Computed values

PbMgSSe [R-3m], R3m order with 12% unlike pairs by HSE06 → V/N 23.2 A^3/atom